Crystal	Case	Functional	Remark	Result
interstitial O near the interface of amorphous SiO2 on amorphous InGaZnO4	1.1 Å into the amorphous InGaZnO4 from interface 2, bonded to 3 In at charge +2, bonded to 1 Ga + 2 Zn at charge -2	HISS	one site in one model; the defect moves or rebonds away from this site; the same calculation in HSE06 missed its lab check	thermodynamic charge-state transition energy (+1/0) measured from the valence band top of amorphous InGaZnO$_4$ 1.66 eV
wurtzite gallium nitride	Fe–vacancy complex (Fe$_\text{Ga}$–V$_\text{N}$), charge +1, spin 5/2, about Cs symmetry, nucleus: Fe with 3 N at 1.93 to 1.94 Å, part of the defect and with the most spin	r2SCAN on HSE06 geometries	transition-metal guests' couplings missed their lab check; the orbital term is left out, and may be large	⁵⁷Fe isotropic HFC constant -6.18 MHz; iron-57 axial hyperfine constant (A∥ − A$_{iso}$)/2 -0.98 MHz
gaseous GaMe(PH3)	name: methyl(phosphine)gallium	binary-encounter-Bethe (BEB) theory on Hartree-Fock orbitals with an ωB97M-V threshold	not checked against measurements	k$_{iz}$ (Maxwellian, T$_e$ = 2 eV) 9.7e-16 m³/s; k$_{iz}$ (Maxwellian, T$_e$ = 3 eV) 5.1e-15 m³/s; k$_{iz}$ (Maxwellian, T$_e$ = 5 eV) 2.4e-14 m³/s; k$_{iz}$ (Maxwellian, T$_e$ = 10 eV) 1e-13 m³/s
aqueous conversion of [In(C2H2O2S)(H2O)4]⁺ (distorted octahedral, singlet, ligand bound by 1 carboxyl O and 1 thiol S) to [In(C2H2O2S)(H2O)5]⁺ (pentagonal bipyramidal, singlet, ligand bound by 1 carboxyl O and 1 thiol S)	balanced by liquid water; ligand, in any protonation state: thioglycolate	ωB97M-V/SMD//B3LYP-D4 with no outer waters	not checked against measurements	standard-state Gibbs free energy change (25 °C) 20.5 kJ mol⁻¹